Q: What does HSE06 hybrid DFT give for Ag2Ga3Sn3 [C222] (remark: doubtful: it relaxed to a cell whose proportions differ from the given one's by over 8%)?
A: The formation energy is 0.13 eV/atom.

Q: What does AM05 give for an Al atom occupying a Zn lattice site in BaLaAu2Zn2 [P-3m1] (1/8 substitution) (remark: doubtful: it includes the strain energy of another functional's geometry)?
A: The substitution energy is -0.14 eV.

Task: estimate the AM05 result for Sc5SiSeS3 [Cm] (remark: doubtful: it includes the strain energy of another functional's geometry).
Answer: energy of mixing from Sc5SiSe4 and Sc5SiS4 in the I4/m structure 7.290 meV/atom

Q: What does HSE06 hybrid DFT give for the (10-10) Ca2Mg3Ir surface [P6_3/mmc] (15.3 Å thick) (remark: doubtful: it includes the strain energy of another functional's geometry)?
A: The surface energy is 0.68 J/m2.

Q: What does r2SCAN+D3(BJ) give for F substituting for O (site 2 of 2) in LiLa2AuO2Te2 [P-4m2] (1 in 8)?
A: The substitution energy is 0.65 eV.

Task: estimate the PET-OMAD-S (machine-learned potential) result for a Ga atom occupying a Cd lattice site (site 2 of 2) in Pb4Cd3SeTe6 [P-1] (1/6 substitution).
Answer: substitution energy 0.26 eV

Task: estimate the BEEF-vdW result for the (001) Zr2BN surface [Cmcm] (9.5 Å thick) (remark: doubtful: it includes the strain energy of another functional's geometry).
Answer: surface energy 2.53 J/m2

Task: estimate the HSE06 hybrid DFT result for Ta3NbP4 [Pmm2].
Answer: density of states within about 0.4 eV of the Fermi level 0.118 states/eV per atom

Q: What does r2SCAN meta-GGA give for the (10-10) Ba2SrAu6 surface [P6/mmm] (21.4 Å thick)?
A: The density of states within about 0.2 eV of the Fermi level is 0.282 states/eV per atom.

Q: What does PET-OMat-S (machine-learned potential) give for Nb2Co7 [C2/m] (remark: doubtful)?
A: The bulk modulus is 187 GPa.

Q: What does r2SCAN+D3(BJ)-ATM give for the (001) SrSeO4 surface [Cmcm] (11.3 Å thick)?
A: The calculated smallest direct gap is 5.007 eV.

Task: estimate the vdW-DF3-opt1 result for Mg4Pd3 [R-3] (remark: doubtful).
Answer: density of states within about 0.4 eV of the Fermi level 0.389 states/eV per atom

Q: What does HSE06 hybrid DFT give for HgZn2S3 [Pmm2]?
A: The calculated widest gap near the Fermi level is 1.933 eV and the calculated gap between filled and empty levels is 1.933 eV.

Q: What does DFT (PBEsol) give for Fe3CoB4 [Cm] (remark: doubtful)?
A: The lattice constant a is 5.509 Å.

Task: estimate the optB88-vdW result for SrMg4Ga2 [Cmmm].
Answer: density of states within about 0.2 eV of the Fermi level 0.400 states/eV per atom

Q: What does r2SCAN meta-GGA give for an Ag atom occupying a Cd lattice site (next to 4 S) in CdZn2S2Se [Cm] (1/6 substitution) (remark: doubtful)?
A: The net spin moment of the cell is 0.182 μB and the largest spin moment on one atom is 0.027 μB.

Q: What does HSE06 hybrid DFT give for a Ge atom occupying an Al lattice site (site 3 of 4) in TiCo2Ni3Al4 [P4mm] (1/16 substitution)?
A: The density of states within about 0.4 eV of the Fermi level is 0.419 states/eV per atom.

Task: estimate the vdW-DF3-opt2 result for the (10-10) AlSiO3 surface [P-31m] (4.1 Å thick).
Answer: calculated band gap 2.92 eV

Task: estimate the N12 result for PbCd2ZnSe4 [Cm] (remark: doubtful: the gap is so narrow that the bands may be inverted).
Answer: electron effective mass 0.18 m_e

Q: What does HSE06+D3(BJ) give for an isolated sheet of HfTaSe [P4/nmm] (1L)?
A: The work function is 4.01 eV.

Q: What does AM05 give for Fe3Co4 [I4/mmm] (remark: doubtful: it includes the strain energy of another functional's geometry)?
A: The formation energy is 0.00 eV/atom.

Task: estimate the SevenNet-l3i5 (machine-learned potential) result for the neutral Sn vacancy (next to 2 Ge and 2 Si) in Sn3GeSi2 [I-4m2] (supercell size: 30 atoms, reference: pure elements).
Answer: formation energy 1.98 eV

Q: What does r2SCAN meta-GGA give for the (10-10) MgPb2Se3 surface [P-3m1] (3.6 Å thick)?
A: The ionization potential is 4.86 eV.

Q: What does RS-DDH give for neutral Al on the In site (5-fold site) in In3AlO6 [P-6m2] (supercell size: 30 atoms)?
A: The calculated widest gap near the Fermi level is 3.581 eV and the calculated gap between filled and empty levels is 3.581 eV.